Simulation summary

| Crystal | Case | Method | Remark | Result |
|---|---|---|---|---|
| Ge on Ga's site with added H near the interface of amorphous Al2O3 on amorphous InGa3Zn2O8 | 2.1 Å into the amorphous InGa3Zn2O8 from interface 1 | DFT-HSE06 | one site in one model | net spin polarization N↑ − N↓ in charge state +1 1 μ_B; maximum Hirshfeld spin moment on a single atom (Ge), charge state +1 0.44 μ_B |
| tungsten-for-selenium substitution paired with a neighbouring selenium vacancy within the same selenium sublayer of free-standing 1L 2H-WSe2 | - | DFT-HSE06 | such sites, shapes and spins missed their lab check | total magnetic moment (spin only) in charge state +2 0.0 μ_B; total magnetic moment (spin only) in charge state +1 1 μ_B; total magnetic moment (spin only) in charge state 0 0.0 μ_B; total magnetic moment (spin only) in charge state -1 1 μ_B |
| Ga vacancy near the interface of Al2O3 on GaN(0001) | 6.1 Å into the GaN from interface 1 (Ga-face (0001) GaN against Al2O3), site bonded to 4 N | DFT-HSE06 | one site in one model | net spin polarization N↑ − N↓ in charge state 0 3 μ_B; minimum N–N distance across the vacancy (q = 0) 3.44 Å; maximum Hirshfeld spin moment on a single atom (N), charge state 0 0.71 μ_B |
| defect complex of an O vacancy and 2 N substituted for 2 adjoining O in the vicinity of the a-SiO2–a-InGaZnO4 interface (structural model 2) | 6.6 Å from interface 1 on the amorphous InGaZnO4 side | DFT-HSE06 | one site in one model | net spin polarization N↑ − N↓ in charge state +1 1 μ_B; maximum Hirshfeld spin moment on a single atom (N), charge state +1 0.72 μ_B |
| O vacancy with one extra H atom near the interface between (001)-oriented bixbyite In2O3 and an amorphous Al2O3 overlayer | 0.1 Å from interface 1 on the amorphous Al2O3 side | DFT-HSE06 | one site in one model; the passivant doesn't stay bonded at the defect | net spin polarization N↑ − N↓ in charge state +1 0.00 μ_B; distance from the H atom to its nearest bonded neighbor, O, in the +1 charge state 0.987 Å; partial charge of the hydrogen atom from intrinsic atomic orbitals, charge state +1 0.38 e |
| silicon atom replacing molybdenum in a free-standing 2H-MoTe2 monolayer | - | DFT-HSE06 | may be a broken-symmetry spin state; such sites, shapes and spins missed their lab check | total magnetic moment (spin only) in charge state -1 1 μ_B; total magnetic moment (spin only) in charge state -2 0.0 μ_B |
| V_O + NH complex near the a-Al2O3/a-InGaZn4O7 interface | 0.2 Å from interface 1 on the amorphous Al2O3 side | DFT-HSE06 | one site in one model; the passivant doesn't stay bonded at the defect | net spin polarization N↑ − N↓ in charge state -2 0.00 μ_B |
| regular Si–Si pair bond in the near-interface region of Si4O5N2 on Si(001) | 1.0 Å into Si from interface 1, site bonded to 1 O and 3 Si | DFT-HSE06 | one site in one model | net spin polarization N↑ − N↓ in charge state +2 0.00 μ_B; minimum Si–Si distance across the vacancy (q = +2) 4.21 Å |
| Si vacancy with added 2 H near the interface of SiO2 on Si(001) (model 3) | Si side of interface 1, d = 3.4 Å | DFT-HSE06 | one site in one model | net spin polarization N↑ − N↓ in charge state +1 1 μ_B; maximum Hirshfeld spin moment on a single atom (Si), charge state +1 0.17 μ_B |
| N vacancy near the Si3N4-on-Si(001) interface after S addition to the defect | Si side of interface 1, d = 0.1 Å | DFT-HSE06 | one site in one model | net spin polarization N↑ − N↓ in charge state 0 1 μ_B; distance from the S atom to its nearest bonded neighbor, Si, in the 0 charge state 2.173 Å; partial charge of the sulfur atom from intrinsic atomic orbitals, charge state 0 -0.33 e; maximum Hirshfeld spin moment on a single atom (Si), charge state 0 0.37 μ_B |
| NO on Se's site in free-standing monolayer 2H-MoSe2 | - | DFT-HSE06 | the same atoms are lower as another defect; such sites, shapes and spins missed their lab check | total magnetic moment (spin only) in charge state +1 0.0 μ_B; total magnetic moment (spin only) in charge state 0 1 μ_B; total magnetic moment (spin only) in charge state -1 0.0 μ_B |
| H interstitial near the nitrided SiO2/4H-SiC interface on the polar faces | nitrided SiO2/4H-SiC(0001) interface 1 (Si face), 1.1 Å into the a-SiO2, bound to 1 C in the +2 charge state and 1 Si in the -1 state | DFT-HSE06 | one site in one model | net spin polarization N↑ − N↓ in charge state +1 0.00 μ_B; distance from the H atom to its nearest bonded neighbor, C, in the +1 charge state 1.098 Å; partial charge of the hydrogen atom from intrinsic atomic orbitals, charge state +1 0.18 e |
| system of one Ar atom and an unsupported graphene layer with one vacant C site | at the transition state for permeation | RPBE-D3(0) on r2SCAN+rVV10 geometries | - | total magnetization 0.00 μ_B; size of the largest atomic moment that opposes the main one (in its PAW sphere) 0.20 μB; size of the largest atomic moment (in its PAW sphere) 0.37 μB |
| vacant O site near the amorphous HfO2/monolayer MoS2 interface | z = 1.1 Å into a-HfO2 (z = 0 at interface 1), bonding neighbors: 2 Hf | HSE06+D3(BJ) | one site in one model; the defect moves or rebonds away from this site | net spin polarization N↑ − N↓ in charge state +2 0.00 μ_B; minimum Hf–Hf distance across the vacancy (q = +2) 3.39 Å |
| V_O + NH complex near the a-HfO2/a-In2O3 interface | 5.4 Å from interface 1 on the amorphous HfO2 side | DFT-HSE06 | one site in one model; the passivant doesn't stay bonded at the defect | net spin polarization N↑ − N↓ in charge state +3 1 μ_B; maximum Hirshfeld spin moment on a single atom (N), charge state +3 0.54 μ_B |
| Cr adatom defect in free-standing monolayer MoS2 (2H phase) | - | DFT-HSE06 | such sites, shapes and spins missed their lab check | total magnetic moment (spin only) in charge state +1 5 μ_B; separation between the Cr atom and its closest neighbour, S, for q = +1 2.46 Å; perpendicular height of the Cr atom above the sheet's outermost atomic plane for q = +1 1.61 Å; Bader partial charge on the Cr atom, cell charge +1 0.91 e; total magnetic moment (spin only) in charge state 0 6 μ_B; separation between the Cr atom and its closest neighbour, S, for q = 0 2.47 Å |
| O vacancy decorated with 2 H atoms near the amorphous HfO2/amorphous SiO2 interface | 0.3 Å from interface 1 on the amorphous HfO2 side | DFT-HSE06 | one site in one model | net spin polarization N↑ − N↓ in charge state -1 1 μ_B; maximum Hirshfeld spin moment on a single atom (Hf), charge state -1 0.35 μ_B |
| bismuth ad-atom on a free-standing GaSe sheet one layer thick | - | DFT-HSE06 | such sites, shapes and spins missed their lab check | total magnetic moment (spin only) in charge state +2 1 μ_B; separation between the Bi atom and its closest neighbour, Se, for q = +2 2.73 Å; perpendicular height of the Bi atom above the sheet's outermost atomic plane for q = +2 1.91 Å; Bader partial charge on the Bi atom, cell charge +2 0.91 e; total magnetic moment (spin only) in charge state +1 2 μ_B; separation between the Bi atom and its closest neighbour, Se, for q = +1 2.70 Å |
| substitutional N on the Se site in freestanding InSe monolayer | - | DFT-HSE06 | such sites, shapes and spins missed their lab check | total magnetic moment (spin only) in charge state +1 0.0 μ_B; separation between the N atom and its closest neighbour, In, for q = +1 2.00 Å; Bader partial charge on the N atom, cell charge +1 -1.47 e; total magnetic moment (spin only) in charge state 0 1 μ_B; separation between the N atom and its closest neighbour, In, for q = 0 2.17 Å; Bader partial charge on the N atom, cell charge 0 -1.17 e |
| Ge vacancy near the interface of SiO2 on relaxed Si0.75Ge0.25(001) | 7.9 Å from interface 1 on the Si0.75Ge0.25 side, at a site with 1 Ge and 3 Si nearest neighbours | DFT-HSE06 | one site in one model | net spin polarization N↑ − N↓ in charge state +1 1 μ_B; shortest Si-Ge distance across the vacancy in charge state +1 3.34 Å; maximum Hirshfeld spin moment on a single atom (Si), charge state +1 0.45 μ_B |
| near-interfacial V_Si center in a HfO2-on-Si(001) stack | Si side of interface 1 (upper Si(001) face adjoining HfO2), depth 8.5 Å, site with 4 Si neighbors | DFT-HSE06 | one site in one model | net spin polarization N↑ − N↓ in charge state +2 0.00 μ_B; minimum Si–Si distance across the vacancy (q = +2) 3.65 Å |
| an adatom of S on free-standing monolayer phosphorene | - | DFT-HSE06 | such sites, shapes and spins missed their lab check | total magnetic moment (spin only) in charge state 0 0.0 μ_B; separation between the S atom and its closest neighbour, P, for q = 0 1.94 Å; perpendicular height of the S atom above the sheet's outermost atomic plane for q = 0 1.66 Å; Bader partial charge on the S atom, cell charge 0 -0.86 e |
| Cl_S point defect in suspended monolayer 1T-ZrS2 | - | DFT-HSE06 | such sites, shapes and spins missed their lab check | total magnetic moment (spin only) in charge state +1 0.0 μ_B; separation between the Cl atom and its closest neighbour, Zr, for q = +1 2.73 Å; Bader partial charge on the Cl atom, cell charge +1 -0.72 e |
| one B atom on pristine 2D SiO2 (freestanding hexagonal bilayer) | at its deepest site | r2SCAN+rVV10 | - | total magnetization 1 μ_B |